When BiCoF6 (space group P2/c) is calculated with r2SCAN+U, the density ρ is 6.19 g cm⁻³ and the energy relative to competing phases is 51 meV atom⁻¹.
When AgGaTe2 (space group I-42d) is calculated with PBE, the magnetization M is 0.00 μB per atom.
When Cu2B3S2 (space group I4/m) is calculated with PBE, the bulk elastic modulus is 23 GPa.
We ran r²SCAN on Zr5MnAl3 (space group P63/mcm) and found that its formation energy is -0.35 eV per atom.